Calculated properties

r2SCAN+rVV10 run on double-layer IrBr3 finished: energy per unit area required to separate the layers = 0.228 J/m^2, tangential stiffness = 11.8 GPa/nm, interlayer gap between outermost atomic planes = 3.22 angstrom
r2SCAN+rVV10 run on Fm-3m Cu(100) on Pa-3 MgTe2(100) (remark: this method failed a lab check: work of separation) finished: work per unit area to separate the interface into two free surfaces = 1.20 J/m^2
r2SCAN+rVV10 run on RbSmSe2(10-11)/Sb2Se3(101) junction finished: work per unit area to separate the interface into two free surfaces = 0.430 J/m^2, shortest interatomic distance across the interface = 2.58 angstrom, interface dipole = -1.52 eV
r2SCAN+rVV10 run on LaB6(111)/Ti6O(0001) junction finished: work per unit area to separate the interface into two free surfaces = 4.00 J/m^2, shortest interatomic distance across the interface = 2.39 angstrom, ΔΦ (film relative to the substrate) = -0.776 eV
r2SCAN+rVV10 run on TaAs(103)/NbAs(103) junction finished: work per unit area to separate the interface into two free surfaces = 2.30 J/m^2, shortest interatomic distance across the interface = 2.74 angstrom, ΔΦ (film relative to the substrate) = -0.0293 eV
r2SCAN+rVV10 run on Ir(110)/YScO3(100) junction (remark: this method failed a lab check: work of separation) finished: work per unit area to separate the interface into two free surfaces = 2.15 J/m^2
r2SCAN+rVV10 run on Sm2O2S(0001)/AlP(111)B junction, fit 3 finished: work per unit area to separate the interface into two free surfaces = 1.39 J/m^2, shortest interatomic distance across the interface = 1.73 angstrom, interface dipole = -0.347 eV
r2SCAN+rVV10 run on Co2Si(100)/cubic C(100) junction (remark: this method failed a lab check: work of separation) finished: work per unit area to separate the interface into two free surfaces = 4.68 J/m^2
r2SCAN+rVV10 run on Sn(110)/Ba2PCl(0001) junction (remark: this method failed a lab check: work of separation) finished: work per unit area to separate the interface into two free surfaces = 0.409 J/m^2
r2SCAN+rVV10 run on YCuS2(100)/BaSnO3(100) junction finished: work per unit area to separate the interface into two free surfaces = 1.46 J/m^2, shortest interatomic distance across the interface = 2.31 angstrom, interface dipole = 1.72 eV
r2SCAN+rVV10 run on P63/mmc Ti2GaN(0001) on Fm-3m TiC(100) finished: work per unit area to separate the interface into two free surfaces = 4.28 J/m^2, shortest interatomic distance across the interface = 2.18 angstrom, ΔΦ (film relative to the substrate) = 0.312 eV
r2SCAN+rVV10 run on hexagonal BN(0001)/rhombohedral Ga2O3(0001) junction finished: work per unit area to separate the interface into two free surfaces = 0.552 J/m^2, shortest interatomic distance across the interface = 2.53 angstrom, interface dipole = -1.44 eV
r2SCAN+rVV10 run on TiS3(001)/Ge(110) junction, fit 2 finished: work per unit area to separate the interface into two free surfaces = 0.638 J/m^2, shortest interatomic distance across the interface = 2.21 angstrom, interface dipole = 0.825 eV
r2SCAN+rVV10 run on Tl2BeF4(001)/Si(100) junction finished: work per unit area to separate the interface into two free surfaces = 0.823 J/m^2, shortest interatomic distance across the interface = 1.71 angstrom, interface dipole = -1.32 eV
r2SCAN+rVV10 run on Im-3m Li(100) on C2/m NbAs2(20-1) finished: work per unit area to separate the interface into two free surfaces = 2.22 J/m^2, shortest interatomic distance across the interface = 2.38 angstrom, ΔΦ (film relative to the substrate) = -1.97 eV
r2SCAN+rVV10 run on BeTe(110)/monoclinic Ga2O3(100) junction finished: work per unit area to separate the interface into two free surfaces = 0.478 J/m^2, shortest interatomic distance across the interface = 1.59 angstrom, interface dipole = 0.934 eV